First-principles data

HSE06 predicts that an O vacancy filled by one H in amorphous In2O3 (150-atom simulation cells) (mean value over the sites) (remark: a learned potential made the glass; not checked against measurements; leaves out levels buried in the valence band, so may be too shallow; some of its traps are shallow in r2SCAN, and may ionise in a larger cell) has a filled Kohn-Sham defect level relative to the conduction band minimum, charge -1 of -0.39 eV.

HSE06 predicts that oxygen vacancy in amorphous Ga–Sn–Zn–O (Ga:Sn:Zn = 1:2:4) (average over 3 sites, each O site surrounded by 1 Sn + 3 Zn) (remark: a learned potential made the glass; probably too shallow; leaves out levels buried in the valence band; some of its traps are shallow in r2SCAN, and may ionise in a larger cell) has a filled Kohn-Sham defect level relative to the conduction band minimum, charge 0 of -1.14 eV.

HISS predicts that an O vacancy in amorphous In-Si-Zn oxide (In:Si:Zn = 3:1:2) (mean over sites) (remark: a learned potential made the glass; leaves out levels buried in the valence band, so may be too shallow; some of its traps are shallow in r2SCAN, and may ionise in a larger cell) has a filled Kohn-Sham defect level relative to the conduction band minimum, charge 0 of -1.72 eV.